Computed values

r2SCAN meta-GGA gives the (001) C18Fe12Y11 surface [I4/mmm, no. 139] an E_surf of 1.24 J/m^2.
r2SCAN meta-GGA gives the (02-21) surface of Os4AlSi3 [R3] an E_surf of 2.55 J/m^2.
r2SCAN meta-GGA predicts that the (001) Mg2O8Ti3 surface [P-1, no. 2] has an E_surf of 0.88 J/m^2.
r2SCAN meta-GGA predicts that the (10-11) face of Na2O2 (sodium peroxide) [P-62m, no. 189] has an E_surf of 0.72 J/m^2.